First-principles data

FeMoTa6W4 in Imm2
functional: SevenNet-l3i5 (machine-learned potential)
shear modulus (Hill average): 54.01 GPa
Young's modulus (Hill average): 150.9 GPa
Poisson's ratio (Hill average): 0.397
longitudinal speed of sound in a polycrystal: 4.401 km/s
transverse speed of sound in a polycrystal: 1.819 km/s
elastic Debye temperature: 239.6 K

Ag5Pt3 in Cmmm
functional: PBEsol
shear modulus (Hill average): 43.16 GPa
Young's modulus (Hill average): 119.3 GPa
energy relative to the R-3m structure: 50.84 meV/atom
Poisson's ratio (Hill average): 0.382
longitudinal speed of sound in a polycrystal: 3.927 km/s
transverse speed of sound in a polycrystal: 1.714 km/s

InSc2Se in R3m
functional: PET-OMAD-S (machine-learned potential)
shear modulus (Hill average): 37.54 GPa
Young's modulus (Hill average): 95.93 GPa
elastic constant C11: 109.4 GPa
elastic constant C12: 46.58 GPa
elastic constant C13: 51.55 GPa
elastic constant C33: 132.3 GPa

V2Mn3Co in R-3m
functional: SevenNet-0 (machine-learned potential)
shear modulus (Hill average): 63.69 GPa
Young's modulus (Hill average): 175.6 GPa
elastic constant C11: 334.6 GPa
elastic constant C12: 195.0 GPa
elastic constant C13: 172.4 GPa
elastic constant C33: 424.8 GPa

CoNb4PtW2 in R-3m
functional: MACE-MPA-0 (machine-learned potential)
shear modulus (Hill average): 61.32 GPa
Young's modulus (Hill average): 168.4 GPa
elastic constant C11: 315.2 GPa
elastic constant C12: 184.5 GPa
elastic constant C13: 168.6 GPa
elastic constant C33: 316.8 GPa

Ba2Mg2OSb2 in I4/mmm
functional: SevenNet-l3i5 (machine-learned potential)
shear modulus (Hill average): 19.23 GPa
Young's modulus (Hill average): 50.10 GPa
elastic constant C11: 73.51 GPa
elastic constant C12: 46.93 GPa
elastic constant C13: 26.60 GPa
elastic constant C33: 50.30 GPa

GaLaSeTe in Pm
functional: PET-MAD-S 1.6 (machine-learned potential)
shear modulus (Hill average): 27.02 GPa
Young's modulus (Hill average): 68.98 GPa
Poisson's ratio (Hill average): 0.276
longitudinal speed of sound in a polycrystal: 3.770 km/s
transverse speed of sound in a polycrystal: 2.096 km/s
elastic Debye temperature: 228.8 K

CoMnNi4 in Pmmm
functional: MACE-MPA-0 (machine-learned potential)
shear modulus (Hill average): 88.52 GPa
Young's modulus (Hill average): 226.8 GPa
Poisson's ratio (Hill average): 0.281
longitudinal speed of sound in a polycrystal: 5.824 km/s
transverse speed of sound in a polycrystal: 3.215 km/s
elastic Debye temperature: 475.8 K

CoFe2Ni in P4/mmm
functional: MACE-MPA-0 (machine-learned potential)
shear modulus (Hill average): 59.95 GPa
Young's modulus (Hill average): 162.0 GPa
elastic constant C11: 208.2 GPa
elastic constant C12: 182.8 GPa
elastic constant C13: 162.4 GPa
elastic constant C33: 205.2 GPa

Rb2ZnHgF6 in Fm-3m
functional: LDA
shear modulus (Hill average): 24.32 GPa
Young's modulus (Hill average): 66.38 GPa
elastic constant C11: 136.1 GPa
elastic constant C12: 54.62 GPa
elastic constant C44: 16.99 GPa

MoN2Nb in P-6m2
functional: PET-OMat-S (machine-learned potential)
shear modulus (Hill average): 177.9 GPa
Young's modulus (Hill average): 452.1 GPa
elastic constant C11: 546.8 GPa
elastic constant C12: 187.4 GPa
elastic constant C13: 211.7 GPa
elastic constant C33: 653.1 GPa

RuRh2Al3 in P4/mmm
functional: PET-OMat-S (machine-learned potential)
shear modulus (Hill average): 110.6 GPa
Young's modulus (Hill average): 278.1 GPa
elastic constant C11: 340.8 GPa
elastic constant C12: 113.1 GPa
elastic constant C13: 117.9 GPa
elastic constant C33: 344.0 GPa

Cd2HgSe2Te in P3m1
functional: PBEsol
shear modulus (Hill average): 14.23 GPa
Young's modulus (Hill average): 38.83 GPa
elastic constant C11: 71.92 GPa
elastic constant C12: 38.69 GPa
elastic constant C13: 33.77 GPa
elastic constant C33: 74.80 GPa

V3FeCo4 in I4/mmm
functional: MACE-MPA-0 (machine-learned potential)
shear modulus (Hill average): 58.55 GPa
Young's modulus (Hill average): 157.6 GPa
highest zone-centre vibration of the computed cell: 273.2 cm⁻¹
Poisson's ratio (Hill average): 0.346
longitudinal speed of sound in a polycrystal: 5.553 km/s
transverse speed of sound in a polycrystal: 2.693 km/s

Co4CuRhAl2 in Cmmm
functional: PET-OMat-S (machine-learned potential)
shear modulus (Hill average): 57.64 GPa
Young's modulus (Hill average): 154.3 GPa
Poisson's ratio (Hill average): 0.338
longitudinal speed of sound in a polycrystal: 5.471 km/s
transverse speed of sound in a polycrystal: 2.704 km/s
elastic Debye temperature: 394.6 K

BaPt2Si in P63/mmc
functional: MACE-MPA-0 (machine-learned potential)
shear modulus (Hill average): 28.95 GPa
Young's modulus (Hill average): 77.34 GPa
elastic constant C11: 140.9 GPa
elastic constant C12: 85.27 GPa
elastic constant C13: 44.12 GPa
elastic constant C33: 102.5 GPa

AsAuTe in C2/c
functional: PET-OMAD-S (machine-learned potential)
remark: doubtful: it relaxed to a cell whose proportions differ from the given one's by over 8%
shear modulus (Hill average): 22.05 GPa
Young's modulus (Hill average): 55.94 GPa
Poisson's ratio (Hill average): 0.269
longitudinal speed of sound in a polycrystal: 2.738 km/s
transverse speed of sound in a polycrystal: 1.540 km/s
elastic Debye temperature: 177.4 K

CN2Nb2W2 in C2, C2 configuration
functional: PET-MAD-S 1.6 (machine-learned potential)
shear modulus (Hill average): 111.5 GPa
Young's modulus (Hill average): 296.9 GPa
highest zone-centre vibration of the computed cell: 722.4 cm⁻¹
energy relative to the Imm2 order: -9.611 meV/atom
Poisson's ratio (Hill average): 0.332
longitudinal speed of sound in a polycrystal: 6.047 km/s

Co4IrNi2 in R3m
functional: PET-OMat-S (machine-learned potential)
shear modulus (Hill average): 107.9 GPa
Young's modulus (Hill average): 274.9 GPa
elastic constant C11: 388.3 GPa
elastic constant C12: 136.6 GPa
elastic constant C13: 99.41 GPa
elastic constant C33: 382.4 GPa

Al3Ba7O2 in Cmmm
functional: SevenNet-l3i5 (machine-learned potential)
shear modulus (Hill average): 10.11 GPa
Young's modulus (Hill average): 26.84 GPa
Poisson's ratio (Hill average): 0.328
longitudinal speed of sound in a polycrystal: 2.980 km/s
transverse speed of sound in a polycrystal: 1.509 km/s
elastic Debye temperature: 156.2 K

Au2Ni7 in P-31m
functional: EAM (force field)
shear modulus (Hill average): 46.09 GPa
Young's modulus (Hill average): 124.7 GPa
elastic constant C11: 215.1 GPa
elastic constant C12: 111.5 GPa
elastic constant C13: 95.13 GPa
elastic constant C33: 238.1 GPa

NTaV in P4/nmm
functional: MACE-MPA-0 (machine-learned potential)
shear modulus (Hill average): 116.2 GPa
Young's modulus (Hill average): 304.8 GPa
elastic constant C11: 441.6 GPa
elastic constant C12: 220.8 GPa
elastic constant C13: 159.2 GPa
elastic constant C33: 470.7 GPa

B1 HRb
functional: PET-OMat-S (machine-learned potential)
shear modulus (Hill average): 8.55 GPa
Young's modulus (Hill average): 20.39 GPa
elastic constant C11: 23.76 GPa
elastic constant C12: 4.66 GPa
elastic constant C44: 7.95 GPa
Poisson's ratio (Hill average): 0.192

AuPd3Zr4 in Pm
functional: MACE-MPA-0 (machine-learned potential)
shear modulus (Hill average): 26.79 GPa
Young's modulus (Hill average): 74.38 GPa
Poisson's ratio (Hill average): 0.388
longitudinal speed of sound in a polycrystal: 3.955 km/s
transverse speed of sound in a polycrystal: 1.692 km/s
elastic Debye temperature: 211.4 K

MgPbS3Sn in P3m1
functional: MACE-MPA-0 (machine-learned potential)
shear modulus (Hill average): 24.88 GPa
Young's modulus (Hill average): 65.00 GPa
elastic constant C11: 79.97 GPa
elastic constant C12: 37.36 GPa
elastic constant C13: 44.23 GPa
elastic constant C33: 94.83 GPa

CoNb4Ni3Si4 in Pm
functional: MACE-MPA-0 (machine-learned potential)
shear modulus (Hill average): 106.8 GPa
Young's modulus (Hill average): 275.1 GPa
Poisson's ratio (Hill average): 0.288
longitudinal speed of sound in a polycrystal: 6.999 km/s
transverse speed of sound in a polycrystal: 3.821 km/s
elastic Debye temperature: 531.5 K

BaMoO6P in P-31c
functional: PET-OMat-S (machine-learned potential)
shear modulus (Hill average): 49.03 GPa
Young's modulus (Hill average): 128.1 GPa
elastic constant C11: 237.9 GPa
elastic constant C12: 128.4 GPa
elastic constant C13: 36.52 GPa
elastic constant C33: 165.3 GPa

GeIn2Zr5 in I4/mmm
functional: PET-OMat-S (machine-learned potential)
shear modulus (Hill average): 38.02 GPa
Young's modulus (Hill average): 100.8 GPa
elastic constant C11: 125.2 GPa
elastic constant C12: 85.48 GPa
elastic constant C13: 83.94 GPa
elastic constant C33: 115.2 GPa

La3O6Y in R-3
functional: MACE-MPA-0 (machine-learned potential)
shear modulus (Hill average): 44.04 GPa
Young's modulus (Hill average): 112.4 GPa
elastic constant C11: 188.4 GPa
elastic constant C12: 82.98 GPa
elastic constant C13: 42.91 GPa
elastic constant C33: 97.34 GPa

Cu3Ga8Ir in Pm-3m
functional: HSE06
shear modulus (Hill average): 36.17 GPa
Young's modulus (Hill average): 95.74 GPa
elastic constant C11: 124.8 GPa
elastic constant C12: 73.07 GPa
elastic constant C44: 45.26 GPa
Poisson's ratio (Hill average): 0.323

Ga4NP2Sb in P3m1
functional: PET-OMat-S (machine-learned potential)
shear modulus (Hill average): 30.52 GPa
Young's modulus (Hill average): 79.54 GPa
elastic constant C11: 97.81 GPa
elastic constant C12: 48.59 GPa
elastic constant C13: 44.00 GPa
elastic constant C33: 144.1 GPa

AsB6P3Sb2 in P3m1
functional: PBEsol
shear modulus (Hill average): 113.5 GPa
Young's modulus (Hill average): 266.4 GPa
elastic constant C11: 291.0 GPa
elastic constant C12: 64.15 GPa
elastic constant C13: 43.56 GPa
elastic constant C33: 338.0 GPa